Task: estimate the transition-state theory on rev-vdW-DF2//r2SCAN+rVV10 (no better than guessing on published processes) result for the initial uptake of tricarbonyl(cycloheptatriene)molybdenum after the inhibitor butanal (100 Pa; a layer with a one-molecule gap in each cell wherever it stays) on bare TiN(100) versus amorphous SiO<sub>2</sub> with 4.1 OH per nm² (precursor partial pressure 10 Pa) (remark: this method missed its lab check on sticking probabilities; first steps on ideal surfaces, not a film's selectivity; one patch of a glass that a learned potential made; the limits are for a further step that takes 1 s or no time; the slab has a lower form; this approach missed its lab check on selectivity; uptake on SiO2 may be too low; uptake on TiN(100) is rough).
Answer: lower limit of log10(uptake rate on TiN(100) / uptake rate on SiO<sub>2</sub>) at 150 °C -21.5, lower limit of log10(uptake rate on TiN(100) / uptake rate on SiO<sub>2</sub>) at 250 °C -17.6, lower limit of log10(uptake rate on TiN(100) / uptake rate on SiO<sub>2</sub>) at 350 °C -15.0, upper limit of log10 of the uptake rate on TiN(100) over that on SiO<sub>2</sub> at 150 °C -19.7, upper limit of log10 of the uptake rate on TiN(100) over that on SiO<sub>2</sub> at 250 °C -13.7 and upper limit of log10 of the uptake rate on TiN(100) over that on SiO<sub>2</sub> at 350 °C -9.7